r2SCAN+rVV10 with HSE06 band edges predicts that a Nb5B6(010) contact on CsBr(110) (remark: this method failed a lab check: a barrier's change between two metals on one substrate) has an electron Schottky barrier of 0.93 eV and a hole Schottky barrier of 4.63 eV.

r2SCAN+rVV10 with HSE06 band edges gives I4/mmm ZrH2(101) on Fd-3m Ge(100) (remark: this method failed a lab check: a barrier's change between two metals on one substrate) an electron Schottky barrier of 0.63 eV and a hole Schottky barrier of 0.04 eV.

r2SCAN+rVV10 with HSE06 band edges predicts that the Ag(110)/ML SnSe contact (remark: this method failed a lab check: a barrier's change between two contacts, against spectra) has an electron Schottky barrier of 0.598 eV and a hole Schottky barrier of 0.947 eV.

r2SCAN+rVV10 with HSE06 band edges gives monolayer WSSe (S side down) on Zr(0001) (remark: this method failed a lab check: a barrier's change between two contacts, against spectra) an electron Schottky barrier of 0.695 eV and a hole Schottky barrier of 1.235 eV.

r2SCAN+rVV10 with HSE06 band edges gives a Pt2Si(112) contact on InGaN2(100) [wurtzite (11-20)] (remark: this method failed a lab check: a barrier's change between two metals on one substrate) an electron Schottky barrier of 0.22 eV and a hole Schottky barrier of 1.37 eV.

Experiment gives Ti5Si3 on SiC (α) a Schottky barrier for electrons of 0.9 eV (n-type, polycrystalline silicide contact). r2SCAN with HSE06 band edges gives Ti5Si3 deposited on 6H-SiC(000-1) (remark: this method failed its lab check) an electron Schottky barrier of 1.50 eV and a hole Schottky barrier of 1.41 eV.

r2SCAN+rVV10 with HSE06 band edges predicts that MgSiN2(010) covered by Cu(001) has an electron Schottky barrier of 2.96 eV.

r2SCAN+rVV10 with HSE06 band edges predicts that P4/mmm TiAlN2(001) [rock salt (100)] on I-4 Cu2ZnGeTe4(001) (remark: this method failed a lab check: a barrier's change between two metals on one substrate) has an electron Schottky barrier of 0.01 eV and a hole Schottky barrier of 0.38 eV.

HSE06 hybrid DFT gives Ni-site Hf at the interface of NiSi0.5Ge0.5(10-1) with Si0.5Ge0.5(111) (1.88×10¹⁴ per cm²) (remark: another sort of site lies lower; a lone dopant may differ; an idealized interface; the same calculation in r2SCAN failed its lab check) an electron barrier height of 0.63 eV and a p-type Schottky barrier height of 0.29 eV.

r2SCAN+rVV10 with HSE06 band edges predicts that I-43d Y2C3(110) on P-421m BaS3(001) (remark: this method failed a lab check: a barrier's change between two metals on one substrate) has an electron Schottky barrier of 0.39 eV and a hole Schottky barrier of 2.06 eV.

r2SCAN with HSE06 band edges gives HfSi2 deposited on 4H-SiC(000-1) (remark: this method failed its lab check) an electron Schottky barrier of 1.69 eV and a hole Schottky barrier of 1.45 eV.

r2SCAN with HSE06 band edges predicts that PtTe2 deposited on ZnO(0001) (remark: this method failed its lab check) has an electron Schottky barrier of -0.44 eV and a hole Schottky barrier of 2.94 eV.